formula, case, theory, remark, result
"Co_4/SiO2(101) (α-cristobalite, 2.4 OSiMe3 nm⁻², 2.4 OH nm⁻²)", "lowest form found, unreacted with the surface", PBEsol, the same calculation in r2SCAN+rVV10 missed its lab check; may include a change of the surface itself; an atom lies within the surface; rests on an intact structure that is metastable against reacting with the surface, "island binding energy per atom with respect to well-separated adatoms (> 0 if bound) 2.45 eV; detachment energy of one atom to an isolated adatom 3.39 eV; excess energy per atom relative to the bulk metal 2.67 eV; average binding energy per atom of the supported cluster, free-atom reference (positive = bound) 3.15 eV; fragmentation energy, N → 2 + 2 atoms, both fragments adsorbed 3.89 eV"
the aqueous cleavage of the Si-Si bond of Si(SiH3)2F-SiH3 (a cluster model of silicon) by water (helped by NH3), "3 further explicit waters, etchant at 1 mol/L, associative path", r²SCAN-D4/SMD//B3LYP-D4, this method missed its lab check, "Gibbs free energy of the reactant complex relative to the separated reactants at 25 °C 21.3 kJ mol⁻¹; Gibbs free energy of the first transition state (Si-O bond formation and H transfer) relative to the separated reactants at 25 °C 22.9 kJ mol⁻¹; ΔG(INT1, adduct) at 25 °C relative to separated reactants 20.7 kJ mol⁻¹; Gibbs free energy ΔG at 25 °C of the second transition state, in which the Si–Si bond breaks, referenced to infinitely separated reactants 48.1 kJ mol⁻¹; relative Gibbs energy ΔG of INT2 (bond cleaved, incoming group bound to the central atom, 25 °C, separated reactants as zero) 47.2 kJ mol⁻¹; free energy of the product complex with respect to the isolated reactants at 25 °C -81.9 kJ mol⁻¹"
short-circuited W(110)/ZrO2(001)/W(110) capacitor with a polar Pca2_1 film, "8 cation planes thick, bcc W strained to fit the film, abrupt single-domain model, polarization counted from cubic fluorite, with 1/2 H added for each outermost cation at its top interface, polarized away from the top interface", HSE06 band edges on the r²SCAN+rVV10 line-up, this method missed its lab check, electron Schottky barrier height with polarization pointing away from the interface 1.97 eV; Φ_n (P pointing toward the interface) 2.33 eV; hole barrier height for polarization directed away from the interface 3.59 eV; Schottky barrier for holes Φ_Bp (P toward the contact) 3.22 eV
Si2H6* → SiH3SiH2* + H* on Co/Si-terminated CoSi(100) with 3.4 preadsorbed CH2CHCH2 per nm², 1.17 nm² cell, rev-vdW-DF2, "this method missed its lab check on clean surfaces' barriers; the layer rearranges into a higher form than its reference, and a lower one may exist", "reverse barrier height, E_b,rev, from products at infinite separation on the surface 0.03 eV; E_TS relative to the gas-phase reactant -1.59 eV; change in transition-state energy from the clean surface, with both energies relative to the gas 0.46 eV"